First-principles data

[r2SCAN+rVV10] Ga-doped wurtzite Al0.75Sc0.25N with Ga on 16.7% of cation sites, (0001) film, equibiaxial strain +1%, one SQS realization, cell contents Al28Sc12Ga8N48: crystal density = 3.796 g/cm^3, effective polar-mode frequency perpendicular to the c-axis = 595 cm⁻¹, effective polar phonon frequency for E ∥ c = 493 cm⁻¹
[HSE06 on r2SCAN+rVV10 geometries] lanthanum- and germanium-doped Pca2_1 Hf0.5Zr0.5O2 with the two dopants on 12.5% and 6.25% of the cation sites respectively and 3.12% of the O sites vacant for charge compensation, zero pressure, one Hf13Zr13La4Ge2O62 SQS (remark: not checked against measurements): theoretical energy band gap (counting any defect levels) = 5.33 eV
[DFT-HSE06] monoclinic hafnium oxide (P2_1/c), Sn at the Hf position (Sn_Hf), lowest-energy configuration for each charge state (remark: not checked against measurements): donor level (+/0) above Ev = 0.18 eV, pressure coefficient of ε(+1/0) − EV = -6 meV/GPa, pressure coefficient of EC − ε(+1/0) = 6 meV/GPa
[PBE0-D3(BJ)] gaseous Mg(OH)2: molecular dipole moment = 0.12 D, ε_HOMO = -7.94 eV, theoretical HOMO–LUMO gap = 6.76 eV, zero-point vibrational energy = 62.4 kJ/mol, S°(298 K) = 295 J/(mol K), harmonic frequency of the strongest IR band = 199 cm⁻¹
[PBE0-D3(BJ)/SMD//B3LYP-D4] the aqueous cleavage of the Ge-O bond of Ge(OH)F2-OGe(OH)3 (a cluster model of GeO2) by H2O2 (keeping its O-O bond), 3 further explicit waters, etchant at 1 mol/L, associative path (remark: this method missed its lab check): ΔG of the reactant complex vs. separated reactants (25 °C) = 5.7 kJ/mol, activation free energy from the separated reactants to the first transition state (Ge–O bond formation) at 25 °C = 22.5 kJ/mol, ΔG of the first intermediate (adduct) vs. separated reactants at 25 °C = -2.4 kJ/mol, ΔG(separated reactants → transition state 2) for forming the Ge–O bond at 25 °C = 28.8 kJ/mol, relative Gibbs energy of the adduct INT2 (25 °C, separated reactants as zero) = 17.1 kJ/mol, free energy of the third activated complex (H transfer) relative to the sum of the individual reactant free energies at 25 °C = 23.0 kJ/mol
[r2SCAN+rVV10] bulk Cu (Fm-3m), etch reaction Cu(s) + 2 CH3COOH(g) → Cu(CH3COO)2(g) + H2(g): overall reaction energy per atom removed = 1.53 eV
[HISS] magnesium oxide, P at the O position (P_O), total magnetic moment 1 μB for q = +4 and 0 μB for q = +3 (remark: it has rearranged away from the named sites; one charge is never the lowest (negative U); an unsure charge correction): mass-weighted structural difference ΔQ = (Σ mi ΔR_i²)^½ between charge states +4 and +3 = 1.45 amu^½ Å, maximum atomic displacement between charge states +4 and +3 = 0.15 Å
[harmonic transition-state theory on RPBE//rev-vdW-DF2] MoSi2(112) surface reaction SiF4* → SiF3* + F* (tetragonal structure, Si-terminated slab, 7.3 at./nm² of preadsorbed Si), cell cross-section 1.24 nm^2 (remark: the search may have missed a lower arrangement of the layer): log10 of the reactive sticking probability at 300 °C = -12.8